{"compound": "Sr2CaAu4Al3", "space_group": "P-4m2", "method": "r2SCAN", "hyperbolic bandwidth [eV]": 0.00, "average interband ε₂ between 800 and 2500 nm": 46}
{"compound": "TiTa4Mo", "space_group": "C2/m", "method": "r2SCAN", "hyperbolic bandwidth [eV]": 0.00, "average interband ε₂ between 800 and 2500 nm": 34}
{"compound": "La2Pt2Ga", "space_group": "Cmmm", "method": "r2SCAN", "hyperbolic bandwidth [eV]": 0.00, "average interband ε₂ between 800 and 2500 nm": 30}
{"compound": "Ca6Au5Ge", "space_group": "Cmmm", "method": "r2SCAN", "hyperbolic bandwidth [eV]": 0.00, "average interband ε₂ between 800 and 2500 nm": 41}
{"compound": "WCoP2", "space_group": "P6_3/mmc", "method": "r2SCAN", "hyperbolic bandwidth [eV]": 0.00, "average interband ε₂ between 800 and 2500 nm": 16}
{"compound": "Ni8As2P", "space_group": "C2/m", "method": "r2SCAN", "hyperbolic bandwidth [eV]": 0.00, "average interband ε₂ between 800 and 2500 nm": 40}
{"compound": "ordered LaPd2Sn1.5Ge0.5", "space_group": "P-4m2", "method": "r2SCAN", "hyperbolic bandwidth [eV]": 0.00, "average interband ε₂ between 800 and 2500 nm": 31}
{"compound": "Sc3AgZn8", "space_group": "P3m1", "method": "r2SCAN", "hyperbolic bandwidth [eV]": 0.00, "average interband ε₂ between 800 and 2500 nm": 46}
{"compound": "Nb5Pt", "space_group": "Cmmm", "method": "r2SCAN", "hyperbolic bandwidth [eV]": 0.00, "average interband ε₂ between 800 and 2500 nm": 74}
{"compound": "Ni4InSn6", "space_group": "I-42m", "method": "r2SCAN", "hyperbolic bandwidth [eV]": 0.00, "average interband ε₂ between 800 and 2500 nm": 54}
{"compound": "ScAu3", "space_group": "Pmmn", "method": "r2SCAN", "hyperbolic bandwidth [eV]": 0.00, "average interband ε₂ between 800 and 2500 nm": 31}
{"compound": "Y2ScPt4Ga3", "space_group": "P-4m2", "method": "r2SCAN", "hyperbolic bandwidth [eV]": 0.00, "average interband ε₂ between 800 and 2500 nm": 38}
{"compound": "AgAl2", "space_group": "Pmmn", "method": "r2SCAN", "hyperbolic bandwidth [eV]": 0.00, "average interband ε₂ between 800 and 2500 nm": 63}
{"compound": "CaNiCuGa2", "space_group": "I-4m2", "method": "r2SCAN", "hyperbolic bandwidth [eV]": 0.00, "average interband ε₂ between 800 and 2500 nm": 27}
{"compound": "TiTa6W5", "space_group": "Immm", "method": "r2SCAN", "hyperbolic bandwidth [eV]": 0.00, "average interband ε₂ between 800 and 2500 nm": 41}
{"compound": "La2RhPt4Sn3", "space_group": "P-4m2", "method": "r2SCAN", "hyperbolic bandwidth [eV]": 0.00, "average interband ε₂ between 800 and 2500 nm": 39}
{"compound": "NiIr5Ga6", "space_group": "P2/m", "method": "r2SCAN", "hyperbolic bandwidth [eV]": 0.00, "average interband ε₂ between 800 and 2500 nm": 31}
{"compound": "BaNiCuGa", "space_group": "R3m", "method": "r2SCAN", "hyperbolic bandwidth [eV]": 0.00, "average interband ε₂ between 800 and 2500 nm": 17}
{"compound": "Ca4Rh2Zn3", "space_group": "C2/m", "method": "r2SCAN", "hyperbolic bandwidth [eV]": 0.00, "average interband ε₂ between 800 and 2500 nm": 33}
{"compound": "Pd3Zn3Al2", "space_group": "P-62m", "method": "r2SCAN", "hyperbolic bandwidth [eV]": 0.00, "average interband ε₂ between 800 and 2500 nm": 29}
{"compound": "Ba3Pt7Cu2", "space_group": "R-3m", "method": "r2SCAN", "hyperbolic bandwidth [eV]": 0.00, "average interband ε₂ between 800 and 2500 nm": 22}
{"compound": "NiB4", "space_group": "Cm", "method": "r2SCAN", "hyperbolic bandwidth [eV]": 0.00, "average interband ε₂ between 800 and 2500 nm": 27}
{"compound": "SrPdCuAl", "space_group": "R3m", "method": "r2SCAN", "hyperbolic bandwidth [eV]": 0.18, "average interband ε₂ between 800 and 2500 nm": 13}
{"compound": "NdGeSi", "space_group": "Imma", "method": "r2SCAN", "hyperbolic bandwidth [eV]": 0.00, "average interband ε₂ between 800 and 2500 nm": 45}